Computed values

amorphous ternary oxide containing indium and zinc in a mole ratio of 5 to 1, In atom (bonded to 6 O; 2.73 Å from the defect) at an O vacancy holding two H (charge +2; as one H on metal and a hydroxyl; the missing O was bonded to 2 In and 1 Zn; nearest metals Zn at 1.9 Å, In at 2.3 Å, In at 2.5 Å, Zn at 2.7 Å and In at 3.4 Å) | LAK on r2SCAN geometries (remark: such values missed their lab check, which had only other elements; a learned potential made the glass) | nuclear quadrupole interaction constant C_Q(¹¹⁵In) 199 MHz